When a Ga atom (bonded to 4 O at 1.77 to 1.94 Å) in amorphous InGaZnO<sub>4</sub> with a low mass density of 5.24 g cm⁻³ (sample 7, generated by quenching, no defect introduced) is calculated with r2SCAN meta-GGA (remark: such values missed their lab check; a learned potential made the glass), the nuclear quadrupole coupling constant C_Q of ⁷¹Ga is -27.7 MHz and the electric field gradient asymmetry parameter is 0.77.

We ran r2SCAN meta-GGA on a Ga atom (bonded to 5 O; 3.20 Å from the defect) at interstitial H (charge -1; as a hydroxyl; nearest metals Ga at 2.3 Å, Ga at 2.4 Å, In at 2.6 Å, Ga at 2.8 Å and Ga at 3.0 Å) in non-crystalline In-Ga oxide of metal composition In:Ga = 1:5 (remark: such values missed their lab check; a learned potential made the glass; metals trap two of the electrons, and in HSE06 such forms are almost never as stable as charge +1) and found that its nuclear quadrupole coupling constant C_Q of ⁷¹Ga is -16.1 MHz and its electric field gradient asymmetry parameter is 0.68.

We ran HSE06 on r²SCAN geometries on a Ga atom (bonded to 4 O and 1 H; to 5 O without the defect; 1.92 Å from the defect) at interstitial H (charge -1; as H on metal; nearest metals Ga at 1.5 Å, Ga at 1.9 Å, Ga at 3.1 Å, Ga at 3.6 Å and In at 3.8 Å) in a-InGaZnO (In:Ga:Zn = 2:3:1) (remark: such values missed their lab check; a learned potential made the glass; usually not the lowest form at this charge; includes a lasting rearrangement of the glass) and found that its nuclear quadrupole coupling constant C_Q of ⁷¹Ga is -27.5 MHz.

We ran LAK on r²SCAN geometries on a Ga atom (bonded to 4 O; 3.66 Å from the defect) at an O vacancy (charge 0; the missing O was bonded to 3 Ga; nearest metals Ga at 1.6 Å, Ga at 1.6 Å, Ga at 2.3 Å, Ga at 3.3 Å and Ga at 3.7 Å) in non-crystalline Ga-Zn oxide of metal composition Ga:Zn = 5:1 (remark: such values missed their lab check; a learned potential made the glass; the sign means little, as η is near 1) and found that its nuclear quadrupole coupling constant C_Q of ⁷¹Ga is -16.1 MHz.